r2SCAN meta-GGA predicts that Sr₂Ir₃Sb [R-3m] has a formation energy of -0.4 eV per atom.
HSE06 hybrid DFT predicts that AuScO₂ [R-3m] has a formation energy of -2.3 eV per atom.
r2SCAN+rVV10 gives LiGaAs₄ [P2₁/c] a formation energy of -0.3 eV per atom.
r2SCAN meta-GGA gives D03 Fe3Co [Fm-3m] a formation energy of -0.1 eV per atom.
r2SCAN+rVV10 gives cubic perovskite strontium germanate a formation energy of -2.5 eV per atom.
r2SCAN+U predicts that Cu₃O₂ [Cmmm] has a formation energy of -0.6 eV per atom.
r2SCAN meta-GGA predicts that BeZn₂SiAsPSe₂ [Pmm2] has a formation energy of -0.6 eV per atom.
HSE06 hybrid DFT gives Ge₂O₃ [R-3c] a formation energy of -1.5 eV per atom.
r2SCAN meta-GGA predicts that Zn₃InAlO₆ [R3m] has a formation energy of -2.1 eV per atom.
r2SCAN meta-GGA predicts that YSiS [P3m1] has a formation energy of -1.5 eV per atom.
r2SCAN meta-GGA predicts that NaLi₅Zn₃S₆ [P31m] has a formation energy of -1.3 eV per atom.
r2SCAN meta-GGA gives Ti₄C₃N [R-3m] a formation energy of -1.3 eV per atom.
r2SCAN meta-GGA gives In₅S₆ [P-3m1] a formation energy of -0.7 eV per atom. When In5S6 (phase not stated) is measured, the formation enthalpy is -185 kcal/mol (298 K).
PBE0 gives ZnHfF₆ [Fm-3m] a formation energy of -3.4 eV per atom.
r2SCAN+U gives Li₄WO₅ [I4] a formation energy of -2.3 eV per atom.
r2SCAN+rVV10 predicts that orthorhombic silver indium sulfide has a formation energy of -0.6 eV per atom.
r2SCAN+U gives Mn₂IrO₆ [P4₂/mnm] a formation energy of -1.6 eV per atom.
r2SCAN meta-GGA predicts that CaNb₂O₄ [Pbcm] has a formation energy of -2.9 eV per atom.
r2SCAN meta-GGA gives Ti₃C₂H [P-3m1] a formation energy of -0.8 eV per atom.
r2SCAN meta-GGA predicts that Sc3C2S2 [C2/m] has a formation energy of -1.4 eV per atom.
r2SCAN+rVV10 gives BaZrTe₃ [Pnma] a formation energy of -1.4 eV per atom.
r2SCAN+U predicts that La₂CuScO₆ [P2₁/c] has a formation energy of -3.1 eV per atom.
r2SCAN+U gives TiTa₂O₃ [P4/mmm] a formation energy of -2.4 eV per atom.
r2SCAN meta-GGA gives Si₁₂C₁₃P [I-4] a formation energy of -0.2 eV per atom.
r2SCAN meta-GGA predicts that KNa₄Ca₄(AsO₄)₄F [I4/m] has a formation energy of -2.3 eV per atom.
r2SCAN+rVV10 gives AlZr₄Se₈ [F-43m] a formation energy of -1.4 eV per atom.
HSE06 hybrid DFT predicts that sodium dimolybdate (Na₂Mo₂O₇) [C2/m] has a formation energy of -2.0 eV per atom. When Na2Mo2O7 (orthorhombic, Cmce) is measured, the formation enthalpy is -2361 kJ/mol (298 K).
r2SCAN meta-GGA gives PmPt₂B₂C [I4/mmm] a formation energy of -0.7 eV per atom.
r2SCAN meta-GGA gives YAsO₃ [P2₁/c] a formation energy of -2.7 eV per atom.
r2SCAN meta-GGA gives Zr3Ni3Sb4 [I-43d] a formation energy of -0.7 eV per atom.
r2SCAN meta-GGA predicts that RuBe₄Si [F-43m] has a formation energy of -0.4 eV per atom.
r2SCAN+rVV10 predicts that TiTeSe2O8 [C2/c] has a formation energy of -1.5 eV per atom.